Computed values

Within r2SCAN+rVV10, the band of the twist of SiH2 bonded to two Si (one mode per cell) at the reacting site before the step Cl* + H* → HCl(g) (with one atom from each of two neighbouring top atoms that aren't dimerised (SiH-Cl and SiH-H); each site atom also has an outer H) on otherwise H-terminated Si(001)-2×1 (2.4 nm² surface cell) is found to have a vibrational frequency in the harmonic approximation of 601 cm-1 and a harmonic band position after H → D exchange of 426 cm-1.
Within GGA-PBEsol, the band of the O-H stretch of OH bonded to Hf (the 3rd highest in wavenumber of 3 such; one mode per cell) at the reacting site before the step Hf-O-H* + HfCl4 → Hf-O-HfCl3* + HCl (earlier: HfCl4 binds at O-H and loses Cl as HCl, then H2O replaces the grafted group's Cl with OH, releasing HCl (three times)) on α-cristobalite SiO2(101) surface with 4.9 single silanol groups per nm² (1.6 nm² surface cell) (remark: such values missed their lab check in r2SCAN+rVV10) is found to have a vibrational frequency in the harmonic approximation of 3709 cm-1.